Pd6Ge2Si in P-6, no. 174 was studied in GGA-PBEsol, where its electronic density of states near the Fermi level (within about 0.2 eV) equals 0.207 states/eV per atom.
Within GGA-PBEsol, Cu2GaAl3 in P-4m2, no. 115 is found to have a mean atomic volume of 15.6 Å3/atom.
Within GAM, Cd2SeTe in P3m1 (remark: without LO-TO splitting) is found to have a highest phonon wavenumber at q = 0 (without LO–TO splitting) of 170 cm^-1.
CrO2 in Pa-3 was studied in r²SCAN, where its minimum optical phonon frequency ω_min at the Γ point (imaginary modes negative) equals 227.9 cm^-1.
Within GLLB-SC, zinc-blende MgSe in F-43m, no. 216 (under 1.5 GPa) is found to have a computed minimum direct band gap of 5.156 eV. In experiments on MgSe (zincblende, F-43m) at ambient pressure, the band gap is 4.0 eV.
Within r2SCAN+rVV10, CoNi2Ga3 in P4/mmm, no. 123 (under 6 GPa) is found to have a mean atomic volume of 11.3 Å3/atom.
Within GGA-PBEsol, Cs3AuC4N4 in R3c, no. 161 is found to have a compression modulus of 11 GPa.
Within r²SCAN, YInGa2N4 in I-4, no. 82 is found to have a low-frequency dielectric constant of 11.8.